Calculations on ordered GaAs0.2Sb0.8 (space group Cm) with r²SCAN yield a density of 5.490 g/cc, a mean NN distance of 2.578 Å, a lattice parameter a of 14.16 Å, a cell parameter along the b axis of 4.279 Å, a unit-cell parameter c of 10.46 Å and a lattice parameter β (conventional cell) of 119.6 deg.

With r²SCAN, we obtain for MoPt5 (space group P-62m) a density of 19.44 g/cc, a mean NN distance of 2.756 Å, a lattice parameter a of 4.809 Å, a unit-cell parameter c of 4.570 Å and an avg. NN distance at the Pt site (12 neighbors) of 2.785 Å.

With r²SCAN, we obtain for LiK2Rb2F5 (space group C2/m) a density of 3.201 g/cc, a mean NN distance of 2.383 Å, a lattice parameter a of 12.12 Å, a cell parameter along the b axis of 3.800 Å, a unit-cell parameter c of 9.168 Å and a lattice parameter β (conventional cell) of 120.4 deg.

Calculations on CoPt2Ni (space group C2/m) with r²SCAN yield a density of 15.84 g/cc, a mean NN distance of 2.637 Å and a mean bond length at the Co site for 12-fold coordination of 2.662 Å.

With rVV10, we obtain for VHf2S3Se3 (space group P3m1) a density of 6.010 g/cc, a mean NN distance of 2.574 Å, a lattice parameter a of 3.633 Å, a unit-cell parameter c of 17.91 Å and an avg. NN distance at the Hf site (6 neighbors) of 2.589 Å.

With r²SCAN, we obtain for Cu2HgZrSe2Te2 (space group Fmm2) a density of 6.332 g/cc, a mean NN distance of 2.528 Å, a lattice parameter a of 8.450 Å, a cell parameter along the b axis of 8.598 Å, a unit-cell parameter c of 12.02 Å and an avg. NN distance at the Zr site (4 neighbors) of 2.668 Å.

With GGA-PBEsol, we obtain for Zr4Ta4Al3Ga (space group Amm2) a density of 9.090 g/cc, a mean NN distance of 2.781 Å, a lattice parameter a of 5.475 Å, a cell parameter along the b axis of 5.473 Å, a unit-cell parameter c of 15.11 Å and an avg. NN distance at the Ta site (8 neighbors) of 2.768 Å.

With r²SCAN, we obtain for LaAu5 (space group P4/mmm) a density of 15.11 g/cc, a mean NN distance of 2.900 Å, a lattice parameter a of 3.608 Å, a unit-cell parameter c of 9.489 Å and an avg. NN distance at the La site (10 neighbors) of 3.211 Å.

Calculations on CsPbBiF6 (space group P312) with r²SCAN yield a density of 5.005 g/cc, a mean NN distance of 2.385 Å, a lattice parameter a of 6.530 Å, a unit-cell parameter c of 5.958 Å and an avg. NN distance at the F site (2 neighbors) of 2.373 Å.

With HSE06, we obtain for In3AlN3As (space group Cm) a density of 6.139 g/cc, a mean NN distance of 2.071 Å, a lattice parameter a of 7.372 Å, a cell parameter along the b axis of 7.223 Å, a unit-cell parameter c of 6.060 Å and a lattice parameter β (conventional cell) of 125.0 deg.

Calculations on TiZr3SSe7 (space group P3m1) with r2SCAN+D3(BJ) yield a density of 5.167 g/cc, a mean NN distance of 2.635 Å, a lattice parameter a of 3.717 Å, a unit-cell parameter c of 24.34 Å and an avg. NN distance at the Ti site (6 neighbors) of 2.587 Å.

With r²SCAN, we obtain for LiZn2InO4 (space group I-42m) a density of 5.362 g/cc, a mean NN distance of 1.987 Å, a lattice parameter a of 4.571 Å, a unit-cell parameter c of 9.385 Å and an avg. NN distance at the In site (4 neighbors) of 2.062 Å.